| formula | symmetry | system | method | remark | result |
|---|---|---|---|---|---|
| GeNb2Ni2Si | P4mm, No. 99 | point defect Mo_Nb (next to 4 Ge, 4 Nb, 4 Ni and 1 Si), site fraction 1/8 | DFT (PBEsol) | - | substitutional energy 0.8 eV |
| In3S6Sc | P21/m, No. 11 | point defect V_In^{0} (site 2 of 3), 40-atom simulation cell | hybrid DFT (HSE06) | - | calculated max. energy gap near E_F 1.768 eV; calculated HOMO-LUMO gap 0.000 eV |
| As4K2Na2PdPt | C2/m, No. 12 | - | MACE-MPA-0 (machine-learned potential) | - | polycrystalline transverse sound velocity 1.505 km s⁻¹; elastic Debye temperature θ_D 171.2 K |
| AlAs3In7Sb5 | P3m1, No. 156 | point defect Sn_Al, site fraction 1/4 | DFT-LDA | doubtful: it includes the strain energy of another functional's geometry | substitutional energy 0.7 eV |
| Cr2GaC | R-3m | (11-20) surface, 5.7 Å film | DFT (PBEsol) | doubtful: differences from other cells or methods may come from unequal k-meshes, smearings or other settings | maximum local spin moment 1.787 μB |
| MoRh3Zn2 | P4/mmm | (110) surface, 6.0 Å film | DFT (r2SCAN) | - | average nearest-neighbour interatomic distance 2.577 Å; distance between the top and bottom atomic planes of the slab 4.293 Å; minimum atomic pair distance r_min 2.550 Å |
| Au2GaZr(110) surface | Fm-3m, No. 225 | thickness t = 4.6 Å | r2SCAN+rVV10+SOC | - | density of states N(E) averaged over approximately E_F ± 0.2 eV 0.734 states/eV per atom |
| AlGa2P2Sb | Cm, No. 8 | - | N12-SX | - | calculated minimum direct energy gap 1.641 eV |
| Zr5Se4 | I4/m | - | BEEF-vdW | - | calculated E_g 0.0 eV |
| La3Co3Sb | P63/m | (0001) surface, 6.4 Å film | DFT (PBEsol) | - | magnetic moment per atom 0.0 μ_B/atom |
| FeGaZr4 | P4/mcc, No. 124 | - | N12 | doubtful: it includes the strain energy of another functional's geometry | formation energy per atom -0.3 eV/atom |
| BrH2Lu | R-3m, No. 166 | 2D sheet, 2-layer stack | HSE06+D3 | - | calculated E_g 2.4 eV |
| AsScSe(001) surface | Pnma, No. 62 | thickness t = 4.5 Å | HISS | - | EA 4.9 eV |
| Al2TiV(100) surface | I4/mmm, No. 139 | thickness t = 7.7 Å | DFT (PBEsol) | - | surface energy 1.9 J/m² |
| BiKLi6O6 | R-3m, No. 166 | point defect V_Li^{0}, 28-atom simulation cell | HSE12s | - | calculated max. energy gap near E_F 2.768 eV; calculated HOMO-LUMO gap 0.000 eV; total spin moment per cell 1 μB; maximum local spin moment 0.177 μB |
| Ge3Se4 | C2/m | (010) surface, 3.7 Å film | r2SCAN+SOC | doubtful: it includes the strain energy of another functional's geometry | surface energy 0.2 J/m² |
| In3Ga5Se5S3 | P3m1 | neutral Se vacancy (site 1 of 5), 64-atom cell, from the pure elements | TM | doubtful: it includes the strain energy of another functional's geometry | E_form 3.1 eV |
| AgAu8Pd2(001) surface | C2/m, No. 12 | thickness t = 12.3 Å | optB88-vdW | - | calculated E_g 0.0 eV |
| 1T-TiTe2 | P-3m1 | Ge substituting for Ti, 1 in 9 | optB88-vdW | - | density of states N(E) averaged over approximately E_F ± 0.4 eV 0.513 states/eV per atom |
| CdCsLiSe2 | I-4m2, No. 119 | - | hybrid DFT (HSE06) | - | calculated E_g 2.6 eV |
| BaCaAu2 | Fm-3m | (110) surface, 10.7 Å film | HSEsol | doubtful | density of states N(E) averaged over approximately E_F ± 0.2 eV 0.446 states/eV per atom |
| ZrPd4Al3 | R-3m | - | EAM (force field) | doubtful: it relaxed to a cell whose proportions differ from the given one's by over 8%; without LO-TO splitting | top zone-centre optical mode 228 1/cm |
| GaO8V3 | Cm, No. 8 | - | MS-B86bl | - | maximum local spin moment 0.991 μB |
| NiV2Se6 | C2/m | Hf substituting for V, 1 in 6 | HSE06+D3(BJ) | - | density of states N(E) averaged over approximately E_F ± 0.4 eV 0.151 states/eV per atom |
| Pt5S4Se3Te3 | P1, No. 1 | - | HSE12s | - | density of states N(E) averaged over approximately E_F ± 0.4 eV 0.155 states/eV per atom |
| PtPd4Bi | C2/m | Pb substituting for Bi, 1 in 6 | hybrid DFT (HSE06) | doubtful: it includes the strain energy of another functional's geometry | substitutional energy 0.0 eV |
| Mo | - | (001) slab, film thickness ~8 Å | HSE12s | - | calculated E_g 0.0 eV |
| CGe4Si5 | P1, No. 1 | point defect Sb_Ge (site 4 of 4), site fraction 1/12 | DFT (r2SCAN) | - | substitutional energy 1.1 eV |
| BCu2Pd6 | Fm-3m, No. 225 | point defect Li_Pd, site fraction 1/24 | HISS | doubtful | density of states N(E) averaged over approximately E_F ± 0.4 eV 0.238 states/eV per atom |
| TiW3 | R-3m, No. 166 | - | hybrid DFT (HSE06) | - | density of states N(E) averaged over approximately E_F ± 0.4 eV 0.632 states/eV per atom |
| AuIn2Yb(001) surface | Cmcm, No. 63 | thickness t = 15.0 Å | MS-PBEl | doubtful | density of states N(E) averaged over approximately E_F ± 0.2 eV 0.463 states/eV per atom |
| AuCsSeTe2(100) surface | C2/c, No. 15 | thickness t = 9.7 Å | hybrid DFT (HSE06) | - | VBM depth below vacuum 4.8 eV |